crystal, case, theory, result
TS1 structure for attack of HBr on MoO₂(OH)-OMoO₂OH (a molecular model of MoO₃) leading to Mo–O cleavage in water, "3 further explicit waters, etchant at 1 mol/L, its parts already together, a path on which the metal first binds the new group; at this point: Mo-Br forms", ωB97M-V/SMD//B3LYP-D4, Mo-O Wiberg bond order (bond to the leaving group) 0.73; partial charge on the central Mo from IAO population analysis 1.89 e; IAO charge on the leaving O -0.79 e; Wiberg bond order of the Mo–Br bond being formed 0.15
first transition state in the aqueous cleavage of the Mo-O bond of MoO2(OH)-OMoO2OH (a cluster model of MoO3) by NH2OH (by its O), "3 further explicit waters, etchant at 1 mol/L, a path on which the metal first binds the new group; at this point: Mo-O forms and H transfer", ωB97M-V/SMD//B3LYP-D4, Mo-O Wiberg bond order (bond to the leaving group) 0.78; partial charge on the central Mo from IAO population analysis 1.91 e; IAO charge on the leaving O -0.84 e; Wiberg bond order of the Mo–O bond being formed 0.14
the first intermediate in the aqueous cleavage of the Mo-O bond of MoO2(OH)-OMoO2OH (a cluster model of MoO3) by HO2⁻ (keeping its O-O bond), "3 further explicit waters, etchant at 1 mol/L, a path on which the metal first binds the new group; at this point: with the bond whole and a new group other than water on the metal", ωB97M-V/SMD//B3LYP-D4, Mo-O Wiberg bond order (bond to the leaving group) 0.70; partial charge on the central Mo from IAO population analysis 1.91 e; IAO charge on the leaving O -0.85 e
the second transition state in the aqueous cleavage of the Mo-O bond of MoO2(OH)-OMoO2OH (a cluster model of MoO3) by HF2⁻, "3 further explicit waters, etchant at 1 mol/L, a path on which the metal first binds the new group; at this point: Mo-F forms and H transfer", ωB97M-V/SMD//B3LYP-D4, Mo-O Wiberg bond order (bond to the leaving group) 0.77; partial charge on the central Mo from IAO population analysis 1.96 e; IAO charge on the leaving O -0.82 e
the second intermediate in the aqueous cleavage of the Mo-O bond of MoO2(OH)-OMoO2OH (a cluster model of MoO3) by acetic acid, "3 further explicit waters, etchant at 1 mol/L, a path on which the metal first binds the new group; at this point: with the bond whole and a new group other than water on the metal", ωB97M-V/SMD//B3LYP-D4, Mo-O Wiberg bond order (bond to the leaving group) 0.52; partial charge on the central Mo from IAO population analysis 1.89 e; IAO charge on the leaving O -0.79 e
the second intermediate in the aqueous cleavage of the Mo-O bond of MoO2(OH)-OMoO2OH (a cluster model of MoO3) by two HF, "3 further explicit waters, etchant at 1 mol/L, its parts already together, a path on which the metal first binds the new group; at this point: with the bond whole and a new group other than water on the metal", ωB97M-V/SMD//B3LYP-D4, Mo-O Wiberg bond order (bond to the leaving group) 0.54; partial charge on the central Mo from IAO population analysis 1.95 e; IAO charge on the leaving O -0.79 e
the first transition state in the aqueous cleavage of the Mo-O bond of MoO2(OH)-OMoO2OH (a cluster model of MoO3) by acetic acid, "3 further explicit waters, etchant at 1 mol/L, a path on which the metal first binds the new group; at this point: Mo-O forms and H transfer", ωB97M-V/SMD//B3LYP-D4, Mo-O Wiberg bond order (bond to the leaving group) 0.70; partial charge on the central Mo from IAO population analysis 1.91 e; IAO charge on the leaving O -0.81 e; Wiberg bond order of the Mo–O bond being formed 0.11
TS2 for cleavage of the Mo–O bond of the MoO₃ model cluster MoO₂(OH)-OMoO₂OH by HF in water, "3 further explicit waters, etchant at 1 mol/L, a path on which the metal first binds the new group; at this point: Mo-O breaks", ωB97M-V/SMD//B3LYP-D4, Mo-O Wiberg bond order (bond to the leaving group) 0.05; partial charge on the central Mo from IAO population analysis 1.95 e; IAO charge on the leaving O -0.69 e